DFT results

4H-SiC, W_i defect, ground-state structure at each charge state q | HSE06 (remark: not checked against measurements) | thermodynamic transition level ε(+2/+1) relative to the valence band maximum at a hydrostatic volumetric strain of -1.5%: 1.132 eV | thermodynamic transition level ε(+2/+1) relative to the valence band maximum at a hydrostatic volumetric strain of +1.5%: 1.149 eV | defect level E(+2/+1) − Ev, (001) biaxial strain of -2%: 1.293 eV | defect level E(+2/+1) − Ev, (001) biaxial strain of +2%: 0.857 eV | defect level E(+2/+1) − Ev in the most stable orientation, uniaxially stressed along [100] to -1% strain: 1.135 eV | defect level E(+2/+1) − Ev in the most stable orientation, uniaxially stressed along [100] to +1% strain: 1.070 eV
ordered Hf0.5Zr0.5O2 (Pc, no. 7), Al_Hf–C_O complex, ordered phase of the alloy, minimum-energy defect configuration at each q | HSE06 (remark: the pair may not be bound; the supercell may bias an open shell's anisotropy; its two charges lie on unlike sites or axes; not checked against measurements) | thermodynamic transition level ε(0/-3) relative to the valence band maximum at a hydrostatic volumetric strain of -1.5%: 3.606 eV | thermodynamic transition level ε(0/-3) relative to the valence band maximum at a hydrostatic volumetric strain of +1.5%: 3.567 eV | defect level E(0/-3) − Ev, (001) biaxial strain of -2%: 3.630 eV | thermodynamic transition level ε(0/-3) relative to the valence band maximum, uniaxial stress along [100] giving -1% strain: 3.581 eV | thermodynamic transition level ε(0/-3) relative to the valence band maximum, uniaxial stress along [100] giving +1% strain: 3.584 eV
hexagonal La2O3 (P-3m1), N on O's site next to a vacancy of O, in its lowest form at each charge | HSE06 (remark: the supercell may bias an open shell's anisotropy; not checked against measurements) | thermodynamic transition level ε(0/-1) relative to the valence band maximum at a hydrostatic volumetric strain of -1.5%: 4.367 eV | thermodynamic transition level ε(0/-1) relative to the valence band maximum at a hydrostatic volumetric strain of +1.5%: 4.283 eV | defect level E(0/-1) − Ev, (001) biaxial strain of -2%: 4.277 eV | defect level E(0/-1) − Ev, (001) biaxial strain of +2%: 4.256 eV | defect level E(0/-1) − Ev in the most stable orientation, uniaxially stressed along [100] to -1% strain: 4.290 eV | defect level E(0/-1) − Ev in the most stable orientation, uniaxially stressed along [100] to +1% strain: 4.309 eV
monoclinic HfO2, Mo_i defect, ground-state structure at each charge state q | HSE06 (remark: the supercell may bias an open shell's anisotropy; not checked against measurements) | thermodynamic transition level ε(+2/+1) relative to the valence band maximum at a hydrostatic volumetric strain of -1.5%: 3.632 eV | thermodynamic transition level ε(+2/+1) relative to the valence band maximum at a hydrostatic volumetric strain of +1.5%: 3.370 eV | defect level E(+2/+1) − Ev, (001) biaxial strain of -2%: 3.471 eV | defect level E(+2/+1) − Ev, (001) biaxial strain of +2%: 3.481 eV | thermodynamic transition level ε(+2/+1) relative to the valence band maximum, uniaxial stress along [100] giving -1% strain: 3.613 eV | thermodynamic transition level ε(+2/+1) relative to the valence band maximum, uniaxial stress along [100] giving +1% strain: 3.363 eV
wurtzite AlN (P63mc), Li on Al's site next to O on N's site, in its lowest form at each charge | HSE06 (remark: the spin is unsure; not checked against measurements) | thermodynamic transition level ε(+1/0) relative to the valence band maximum at a hydrostatic volumetric strain of -1.5%: 0.519 eV | thermodynamic transition level ε(+1/0) relative to the valence band maximum at a hydrostatic volumetric strain of +1.5%: 0.559 eV | defect level E(+1/0) − Ev, (001) biaxial strain of -2%: 0.742 eV | defect level E(+1/0) − Ev, (001) biaxial strain of +2%: 0.363 eV | defect level E(+1/0) − Ev in the most stable orientation, uniaxially stressed along [100] to -1% strain: 0.602 eV | defect level E(+1/0) − Ev in the most stable orientation, uniaxially stressed along [100] to +1% strain: 0.515 eV
Si, B_Si–Zn_Si complex, ground-state structure at each charge state q | HSE06 (remark: the pair may not be bound) | thermodynamic transition level ε(-1/-2) relative to the valence band maximum at a hydrostatic volumetric strain of -1.5%: 0.777 eV | thermodynamic transition level ε(-1/-2) relative to the valence band maximum at a hydrostatic volumetric strain of +1.5%: 0.872 eV | defect level (-1/-2) above Ev with -2% biaxial strain in the (001) plane, in the energetically preferred orientation: 0.668 eV | defect level (-1/-2) above Ev with +2% biaxial strain in the (001) plane, in the energetically preferred orientation: 0.745 eV | defect level E(-1/-2) − Ev in the most stable orientation, uniaxially stressed along [110] to -1% strain: 0.740 eV | defect level E(-1/-2) − Ev in the most stable orientation, uniaxially stressed along [110] to +1% strain: 0.805 eV
alpha-Al2O3 (R-3c, no. 167), Pd_Al defect, ground-state structure at each charge state q | HSE06 (remark: the supercell may bias an open shell's anisotropy; not checked against measurements) | thermodynamic transition level ε(+1/0) relative to the valence band maximum at a hydrostatic volumetric strain of -1.5%: 2.993 eV | thermodynamic transition level ε(+1/0) relative to the valence band maximum at a hydrostatic volumetric strain of +1.5%: 2.892 eV | defect level E(+1/0) − Ev, (001) biaxial strain of -2%: 2.991 eV | defect level E(+1/0) − Ev, (001) biaxial strain of +2%: 2.679 eV | defect level E(+1/0) − Ev in the most stable orientation, uniaxially stressed along [100] to -1% strain: 2.921 eV | defect level E(+1/0) − Ev in the most stable orientation, uniaxially stressed along [100] to +1% strain: 2.864 eV
β-Si3N4 (P63/m), Tc on Si's site, in its lowest form at each charge | HSE06 (remark: the supercell may bias an open shell's anisotropy; not checked against measurements) | thermodynamic transition level ε(+1/0) relative to the valence band maximum at a hydrostatic volumetric strain of -1.5%: 1.702 eV | thermodynamic transition level ε(+1/0) relative to the valence band maximum at a hydrostatic volumetric strain of +1.5%: 1.659 eV | defect level E(+1/0) − Ev, (001) biaxial strain of -2%: 1.685 eV | defect level E(+1/0) − Ev, (001) biaxial strain of +2%: 1.662 eV | defect level E(+1/0) − Ev in the most stable orientation, uniaxially stressed along [100] to -1% strain: 1.680 eV | defect level E(+1/0) − Ev in the most stable orientation, uniaxially stressed along [100] to +1% strain: 1.681 eV